Hf2CoCu3Al2 in P3m1, Ni substituting for Cu (next to 3 Al, 3 Co, 1 Cu and 4 Hf), 1 in 12
functional: SOGGA11
density of states within about 0.4 eV of the Fermi energy: 0.527 states/eV per atom

L12 AgPt$_{3}$ in Pm$\bar{3}$m
functional: BEEF-vdW
density of states within about 0.4 eV of the Fermi energy: 0.869 states/eV per atom

intermetallic PuRh$_{2}$ in Fd$\bar{3}$m
functional: HSE06
density of states within about 0.4 eV of the Fermi energy: 0.982 states/eV per atom
near-E$_{F}$ spin polarization: 66.80 %
highest spin magnetic moment among all atomic sites: 4.914 μB

intermetallic SrZrCu$_{10}$ in Pmmm
functional: PBEsol
density of states within about 0.4 eV of the Fermi energy: 0.552 states/eV per atom

Si7C in Pm, As substituting for Si (site 2 of 7), 1 in 28
functional: GFN1-xTB (tight binding)
remark: doubtful: this method may have relaxed the cell to another structure than the given one
density of states within about 0.4 eV of the Fermi energy: 0.260 states/eV per atom

intermetallic Zr$_{3}$PtPd$_{2}$Zn$_{3}$ in P31m, substitutional silver on the palladium site (Ag$_{\mathrm{Pd}}$), 1 in 6
functional: LDA
density of states within about 0.4 eV of the Fermi energy: 0.743 states/eV per atom

palladium silver antimonide (PdAgSb$_{4}$) in P4/mmm
functional: PBEsol
density of states within about 0.4 eV of the Fermi energy: 0.422 states/eV per atom

Hf2CuAs4 in P-4m2, neutral As-on-Cu antisite, 28-atom cell
functional: r2SCAN
density of states within about 0.4 eV of the Fermi energy: 0.319 states/eV per atom

intermetallic MgPt$_{6}$Sn in P4/mmm, neutral magnesium-on-tin antisite (Mg$_{\mathrm{Sn}}$), 32-atom cell
functional: r2SCAN+SOC
density of states within about 0.4 eV of the Fermi energy: 0.653 states/eV per atom

intermetallic V$_{3}$Cr$_{5}$ in Cmmm, neutral vanadium-on-chromium antisite (site 3 of 3), 32-atom cell
functional: r2SCAN
density of states within about 0.4 eV of the Fermi energy: 0.805 states/eV per atom

intermetallic Y$_{2}$RhGa$_{6}$ in P$\bar{3}$, neutral rhodium-on-gallium antisite (Rh$_{\mathrm{Ga}}$), 27-atom cell
functional: HSE06
density of states within about 0.4 eV of the Fermi energy: 0.408 states/eV per atom

MnP-type PdSi in Pnma, Ge substituting for Si, 1 in 16
functional: r2SCAN+rVV10
density of states within about 0.4 eV of the Fermi energy: 0.262 states/eV per atom

molybdenum iridium silicide (MoIrSi) in Pnma, substitutional arsenic on the silicon site (As$_{\mathrm{Si}}$), 1 in 8
functional: optB86b-vdW
density of states within about 0.4 eV of the Fermi energy: 0.697 states/eV per atom

BiPt$_{4}$Sb$_{3}$Se$_{4}$ in Cm
functional: r2SCAN
remark: doubtful: the average over energy may be far from the value at the Fermi level itself, and can even change the other way
density of states within about 0.4 eV of the Fermi energy: 0.410 states/eV per atom

Al$_{2}$GaN$_{2}$P in P3m1, substitutional magnesium on the aluminum site (Mg$_{\mathrm{Al}}$) (site 3 of 4), 1 in 16
functional: r2SCAN+SOC
density of states within about 0.4 eV of the Fermi energy: 0.051 states/eV per atom

strontium indium oxide (Sr$_{7}$In$_{3}$O$_{2}$) in P2/m, neutral strontium vacancy (V$_{\mathrm{Sr}}$) (site 4 of 4), 24-atom cell
functional: r2SCAN
density of states within about 0.4 eV of the Fermi energy: 0.487 states/eV per atom

intermetallic HfCr$_{3}$ in C2/m, substitutional titanium on the hafnium site (Ti$_{\mathrm{Hf}}$) (16-fold site), 1 in 9
functional: mBEEF
density of states within about 0.4 eV of the Fermi energy: 0.795 states/eV per atom

intermetallic La$_{3}$Au$_{3}$Al$_{5}$Ga in Cm
functional: r2SCAN
density of states within about 0.4 eV of the Fermi energy: 0.486 states/eV per atom
formation energy referenced to the R$\bar{3}$m phases of LaAuGa$_{2}$ and LaAuAl$_{2}$: 0.167 meV atom⁻¹

D019 SnTi$_{3}$
functional: MS0
density of states within about 0.4 eV of the Fermi energy: 1.098 states/eV per atom

Al$_{2}$PdIr$_{2}$FeTi$_{2}$ in P$\bar{4}$m2, substitutional indium on the iridium site (In$_{\mathrm{Ir}}$) (8-fold site), 1 in 8
functional: LDA
density of states within about 0.4 eV of the Fermi energy: 0.557 states/eV per atom
near-E$_{F}$ spin polarization: 24.92 %
total magnetization of the cell: 2.667 μB
highest spin magnetic moment among all atomic sites: 0.965 μB

intermetallic Mg$_{3}$RhZn$_{8}$ in R3m, substitutional tin on the zinc site (Sn$_{\mathrm{Zn}}$) (site 3 of 4), 3.12% Sn
functional: PBEsol
density of states within about 0.4 eV of the Fermi energy: 0.252 states/eV per atom

tantalum gallium phosphide (Ta$_{4}$GaP) in P4/mcc, substitutional zinc on the gallium site (Zn$_{\mathrm{Ga}}$), 1 in 4
functional: SOGGA
density of states within about 0.4 eV of the Fermi energy: 0.548 states/eV per atom

Ge$_{5}$Si$_{2}$C$_{9}$ in Pm
functional: HSE06
density of states within about 0.4 eV of the Fermi energy: 0.067 states/eV per atom

intermetallic Ti$_{5}$MoBi$_{2}$ in I4/mmm
functional: HSE06
density of states within about 0.4 eV of the Fermi energy: 0.679 states/eV per atom